Q: What does RPBE on rescaled r2SCAN geometries give for a free-standing (10-11) slab, 0.67 nm thick, of Ti (space group P6_3/mmc) (6 atomic layers, both faces Ti-terminated and cut 0.37 Å above the next layer) (remark: functionals differ widely on its moments)?
A: The maximum atomic magnetic moment is 0.85 μB, the min. on-site moment μ_min (negative if antiparallel to μ_max) is -0.85 μB and the sum of local magnetic moments per 6-atom cell is 0.00 μB.

Task: estimate the r2SCAN result for a freestanding nanowire (growth direction [100], diameter 1.36 nm) of TiSi2 (space group Cmcm) (36 atoms per repeat, as Ti12Si24) (remark: magnetic here, unlike the bulk, perhaps spuriously; functionals differ widely on its moments; its moments gain little, and may vanish with more k-points).
Answer: maximum atomic magnetic moment 0.30 μB, min. on-site moment μ_min (negative if antiparallel to μ_max) -0.02 μB and sum of local magnetic moments per 36-atom cell 0.82 μB